DFT results

At the HSE06 level, gallium(III) antimonide-I shows a computed bandgap of 0.88 eV. Experiment gives it a band gap of 0.72 eV (sphalerite, at Γ).
At the GW (G0W0@r²SCAN) level, BiZn8Ga15Ge8N32 in I-4 (start: r²SCAN) shows a computed bandgap of 1.67 eV.
At the HSE06 level, KUO3 in Pm-3m shows a computed bandgap of 3.76 eV.
According to HSE06, CuZn₂AlSe₄ in I4̄ has a computed bandgap of 2.20 eV.
According to r²SCANh, NiGa₁₅Si₈Te₈ in C2 has a computed bandgap of 0.00 eV.
At the r2SCAN level, PrMg6Si2 in P4/mmm (remark: 4f levels left out) shows a computed bandgap of 0.00 eV.
At the QSGW level, ruarsite (RuAsS) in P21/c shows a computed bandgap of 1.35 eV. When RuAsS (P21/c) is measured, the optical gap is 1.2 eV (arsenopyrite type, 298 K, approximate, diffuse reflectance).
At the DD-r²SCANH with spin-orbit coupling level, Ca2GeO4 in I41/acd shows a computed bandgap of 6.62 eV.
According to HSE06, Ba2Ag2Se3 in C2/m has a computed bandgap of 2.05 eV.
At the HSE06 level, PtSc₇W₁₂O₄₈ in P1 shows a computed bandgap of 2.66 eV.
According to HSE06, Ca2ScSbO6 in P21/c has a computed bandgap of 5.78 eV.
At the r2SCAN level, Pr₃Sn in Pm3̄m (remark: 4f levels left out) shows a computed bandgap of 0.00 eV.